Compound  System  Theory  Remark  Result
amorphous HfO$_{2}$ surface at a coverage of 6.7 OH per nm²  Cl atom (bonded to In, and to Hf of the surface) of intact adsorbed InCl3, adsorbed at an areal density of 0.84/nm²  r2SCAN+rVV10  one small patch, and a learned potential made the glass  d(Cl–In) 2.58 Å; length of the Cl-Hf bond to the substrate 2.67 Å; height relative to the topmost heavy atom of the surface before adsorption -0.5 Å
clean InP(110)  Cl atom (bonded to In of the surface) of reacted SiCl4 (split into Cl3Si (on P) and Cl (on In)), adsorbed at an areal density of 0.68/nm²  r2SCAN+rVV10  other products may be lower  length of the Cl-In bond to the substrate 2.38 Å; height relative to the topmost heavy atom of the surface before adsorption 1.7 Å